First-principles data

CuYS₂ (P3m1), fixed YCuSe₂ cell by DFT-HSE06 => mean nearest-neighbour distance 2.525 Å, average distance from the S site to its first coordination shell 2.527 Å
Ti₂PbO₅ (C2), fixed BaTi₂O₅ cell by DFT-HSE06 => mean nearest-neighbour distance 1.899 Å, average distance from the Pb site to its first coordination shell 2.727 Å
Sc3Ru2Tl (P4/mmm), on the lattice of Sc3Ru2Al by DFT-r2SCAN => mean nearest-neighbour distance 2.767 Å, mean Tl-site bond distance (CN = 14) 3.129 Å
AlTlCaS₄ (Cmcm), fixed CaInAlS₄ cell by DFT-r2SCAN => mean nearest-neighbour distance 2.356 Å, mean Tl-site bond distance (CN = 4) 2.547 Å